We ran hybrid DFT (HSE06) on V_O near the a-Al2O3/a-In3GaZn2O8 interface (mixed Ga/In/Zn coordination (1/2/1), 3.9 Å inside a-In3GaZn2O8 from interface 1, EF at the top of the a-In3GaZn2O8 valence band, μ set by molecular O2) (remark: one site in one model; the defect moves or rebonds away from this site; not converged with the cell's size; a lower structure may be missing; not checked against measurements) and found that its defect formation energy in charge state +2 is -2.54 eV. When cyclo[CH(SiCl2)CHCHCHCH](ads) on NiSi2(111), Si-terminated is calculated with optB88-vdW//rev-vdW-DF2 (remark: the same calculation in rev-vdW-DF2 missed its lab check), the ΔE_form (ref. HCl(g), SiH4(g), CH4(g), H2(g)) is 2.39 eV. When an interstitial N2 molecule in amorphous Ga-Zn oxide (Ga:Zn = 1:1) (at a site beside a void where it rests at charge 0 as an N2 molecule, with N bonded to no metal, and N bonded to no metal, Fermi level at the conduction band minimum, against N2 gas) is calculated with DFT (r2SCAN) (remark: a learned potential made the glass; not checked against measurements; without dispersion; one site in one model), the formation energy in charge state 0 is 0.59 eV. When an interstitial O2 molecule in amorphous InGaZnO4 (at a site beside a void where it rests at charge 0 as a triplet O2 molecule, with O bonded to no metal, and O bonded to no metal, Fermi level at the conduction band minimum, against O2 gas) is calculated with DD-PBE0 (remark: a learned potential made the glass; not checked against measurements, and a related check on crystals missed; without dispersion; one site in one model), the formation energy in charge state 0 is 1.13 eV, the formation energy in charge state -1 is -0.37 eV and the formation energy in charge state -2 is -0.91 eV. We ran optB88-vdW//rev-vdW-DF2 on MoCpN adsorbed on Mo(111) (remark: the same calculation in rev-vdW-DF2 missed its lab check) and found that its formation energy relative to Mo(s), CH4(g), NH3(g) and H2(g) is 2.95 eV. When C2H5 on the silicon-terminated PtSi(011) surface, Miller index referred to axes b < a < c is calculated with optB88-vdW//rev-vdW-DF2 (remark: the same calculation in rev-vdW-DF2 missed its lab check), the ΔE_form (ref. CH4(g) and H2(g)) is 0.01 eV. When CH3CH(CH2)NCH/CoAl(110) with mixed Al/Co termination is calculated with rev-vdW-DF2 (remark: this method missed its lab check), the ΔEf (vs. CH4(g), NH3(g), H2(g)) is 2.86 eV. We ran RPBE//rev-vdW-DF2 on W(CH3C(CH2)(CH3)N)((CH3)3CN)(N(CH3)2)2 adsorbed on W(110) (remark: the same calculation in rev-vdW-DF2 missed its lab check) and found that its formation energy relative to W(s), CH4(g), NH3(g) and H2(g) is 12.07 eV. When interstitial Cl in amorphous In-Ga-Zn oxide (In:Ga:Zn = 4:2:3) (at a site where it rests at charge -1 as a chloride ion, with Cl bonded to Zn at 2.62 Å, In at 2.67 Å, Zn at 2.76 Å, In at 2.81 Å, In at 2.97 Å, Fermi level at the conduction band minimum, against ½Cl2) is calculated with hybrid DFT (HSE06) (remark: a learned potential made the glass; not checked against measurements; one site in one model), the formation energy in charge state -1 is -1.24 eV. When V_O near the a-SiO2/a-InGaZnO4 interface (mixed In/Si/Zn coordination (1/1/1), 0.7 Å inside a-InGaZnO4 from interface 2, EF at the top of the a-InGaZnO4 valence band, μ set by molecular O2) is calculated with DFT (r2SCAN) (remark: one site in one model; not checked against measurements), the defect formation energy in charge state +1 is 4.20 eV and the defect formation energy in charge state 0 is 4.99 eV. We ran HISS on a single N2 molecule in an interstitial position in amorphous In2O3 (relative to N2 gas with EF at the conduction band minimum, for a void-adjacent site whose q = 0 configuration is molecular N2 with neither N metal-bound) (remark: a learned potential made the glass; not checked against measurements; without dispersion; one site in one model) and found that its formation energy in charge state 0 is 1.09 eV. When adsorbed NH2 on Si-terminated tetragonal WSi2(112) is calculated with RPBE//rev-vdW-DF2 (remark: the same calculation in rev-vdW-DF2 missed its lab check), the ΔE_form (ref. NH3(g) and H2(g)) is -0.77 eV. When Cl occupying the oxygen site in amorphous 3:1:1 In-Ga-Zn oxide (on a threefold O site with Ga (1.85, 1.95 Å) and In (2.16 Å) neighbors in the defect-free host, Fermi energy at the conduction band edge, with respect to ½Cl2 and ½O2) is calculated with HSE06 (relaxed in HSE06) (remark: a learned potential made the glass; not checked against measurements; one site in one model), the formation energy in charge state +1 is 0.73 eV and the formation energy in charge state -1 is 3.87 eV. When substitutional N on the O site in amorphous Ga-Zn-O (Ga:Zn = 1:5) (4-site mean, cations around the defect anion: 1 Ga and 2 Zn, EC − EF = 0, ref. ½N2 and ½O2) is calculated with hybrid DFT (HSE06) (remark: a learned potential made the glass; not checked against measurements, and a related check on crystals missed; a single hole may be bound too weakly), the formation energy in charge state 0 is 4.54 eV. We ran RPBE//rev-vdW-DF2 on CHOH/RhAl(110) with mixed Al/Rh termination (remark: the same calculation in rev-vdW-DF2 missed its lab check) and found that its ΔEf (vs. CH4(g), H2O(g), H2(g)) is 2.19 eV. When AlHI/NiAl(110) with mixed Al/Ni termination is calculated with rev-vdW-DF2 (remark: this method missed its lab check), the formation energy relative to Al(s) and HI(g) is -2.06 eV. We ran r2SCAN+rVV10//rev-vdW-DF2 on cyclo-CH2CH2CH2CH2CH2CH adsorbed on the N/Ti-terminated TiN(100) surface (remark: the same calculation in rev-vdW-DF2 missed its lab check) and found that its ΔE_form (ref. CH4(g) and H2(g)) is 4.51 eV. We ran optB88-vdW//rev-vdW-DF2 on cyclo[C(C(C)(CH3))CHCC(CH2)CHCH] adsorbed on Ru(0001) (remark: the same calculation in rev-vdW-DF2 missed its lab check) and found that its ΔE_form (ref. CH4(g) and H2(g)) is 8.31 eV. We ran optB88-vdW//rev-vdW-DF2 on SiFN(CH3)2 on Si-terminated NbSi2(10-12) (remark: the same calculation in rev-vdW-DF2 missed its lab check) and found that its formation energy w.r.t. CH4(g), NH3(g), SiH4(g), HF(g) and H2(g) is -0.94 eV. When RhCl(CO) adsorbed on the Rh(211) surface precovered with 5.6 × 10^14 CO/cm² (cell cross-section 1.07 nm^2) is calculated with r2SCAN+rVV10//rev-vdW-DF2 (remark: the same calculation in rev-vdW-DF2 missed its lab check on clean surfaces; an adsorbed state may be short-lived; the slab's lower magnetic state isn't used), the ΔE_form, energy zero set by solid Rh and CH4, H2O, HCl and H2 gases is 0.19 eV and the adsorption energy penalty vs. the clean surface (positive = weaker binding) is 0.73 eV. When SiIN(CH3)2 on Si-terminated TaSi2(10-12) is calculated with optB88-vdW//rev-vdW-DF2 (remark: the same calculation in rev-vdW-DF2 missed its lab check), the formation energy w.r.t. CH4(g), NH3(g), SiH4(g), HI(g) and H2(g) is -0.78 eV. When F occupying the oxygen site in amorphous 2:1:1 In-Ga-Zn oxide (O site with d(O–Ga) = 1.87 Å and d(O–In) = 2.10, 2.25 Å in the defect-free cell, εF at CBM, μ = ½E(F2) and ½E(O2)) is calculated with HSE06 (relaxed in HSE06) (remark: a learned potential made the glass; not checked against measurements; one site in one model), the formation energy in charge state +1 is -1.11 eV and the formation energy in charge state -1 is 0.73 eV. We ran rev-vdW-DF2 on Si(CH3)2 adsorbed on Co(0001) (remark: this method missed its lab check) and found that its ΔEf (vs. CH4(g), SiH4(g), H2(g)) is -0.54 eV. We ran r2SCAN+rVV10//rev-vdW-DF2 on cyclo[CH2CH2CH2CH2CH2CH2CH2CH] adsorbed on Ir(211) (remark: the same calculation in rev-vdW-DF2 missed its lab check) and found that its ΔE_form (ref. CH4(g) and H2(g)) is 4.97 eV. When CH2 adsorbed on Si-terminated ZrSi2(021) (axes c < a < b) is calculated with RPBE//rev-vdW-DF2 (remark: the same calculation in rev-vdW-DF2 missed its lab check), the ΔE_form (ref. CH4(g) and H2(g)) is 0.91 eV. When substitutional N on the O site in amorphous Ga-Zn-O (Ga:Zn = 5:1) (at an O site with original Ga–O bonds of 1.90 and 1.92 Å and Zn–O bonds of 2.01 and 2.12 Å, EF at the CBM, referenced to ½N2 and ½O2) is calculated with DFT (r2SCAN) (remark: a learned potential made the glass; not checked against measurements, and a related check on crystals missed; a single hole may be bound too weakly; one site in one model), the formation energy in charge state 0 is 4.76 eV. When self-trapped holes (a peroxide at charge +2) in amorphous In-Ga-Zn oxide (In:Ga:Zn = 1:4:1) (on atoms within a few Å of an O site at the top of the valence band, originally bonded to Ga at 1.83 Å, Ga at 1.84 Å, Zn at 1.96 Å, Fermi level at the conduction band minimum, against the perfect film) is calculated with HSE06 (relaxed in HSE06) (remark: a learned potential made the glass; not checked against measurements, and a related check on crystals missed; one site in one model), the formation energy in charge state +2 is 3.86 eV. We ran HSE06 (relaxed in HSE06) on F occupying the oxygen site in amorphous 5:1:3 In-Ga-Zn oxide (O site, original bond lengths 2.10 Å (Zn) and 2.10, 2.12, 2.33 Å (In), Fermi energy at the CBM, relative to ½F2 and ½O2) (remark: a learned potential made the glass; not checked against measurements; one site in one model; the ion has left its site, so it's more like an interstitial near a neutral vacancy) and found that its formation energy in charge state -1 is 0.48 eV. When an interstitial O2 molecule in amorphous In-Ga-Zn oxide (In:Ga:Zn = 2:3:1) (at a site beside a void where it rests at charge 0 as a triplet O2 molecule, with O bonded to In at 2.56 Å, and O bonded to no metal, Fermi level at the conduction band minimum, against O2 gas) is calculated with hybrid DFT (HSE06) (remark: a learned potential made the glass; not checked against measurements, and a related check on crystals missed; without dispersion; one site in one model), the formation energy in charge state 0 is 1.26 eV, the formation energy in charge state -1 is 0.70 eV and the formation energy in charge state -2 is -0.07 eV. When fluorine interstitial in a-Ga2O3 (site of a twofold-coordinated fluoride anion at charge -1, F–Ga distances of 1.92 and 2.12 Å, Fermi energy at the conduction band edge, with respect to ½F2) is calculated with hybrid DFT (HSE06) (remark: a learned potential made the glass; not checked against measurements; one site in one model), the formation energy in charge state -1 is -3.71 eV. We ran DFT (r2SCAN) on substitutional F on the O site in amorphous In-Ga-O (In:Ga = 1:2) (O site with d(O–Ga) = 1.78 Å and d(O–In) = 2.05, 2.12 Å in the defect-free cell, εF at CBM, μ = ½E(F2) and ½E(O2)) (remark: a learned potential made the glass; not checked against measurements; one site in one model; in a larger cell the conduction band may take its electrons; includes a lasting rearrangement of the glass) and found that its formation energy in charge state -1 is 0.25 eV. We ran optB88-vdW//rev-vdW-DF2 on CHC/HfN(100) with mixed Hf/N termination (remark: the same calculation in rev-vdW-DF2 missed its lab check; the program warned about an electronic state) and found that its ΔE_form (ref. CH4(g) and H2(g)) is 2.90 eV.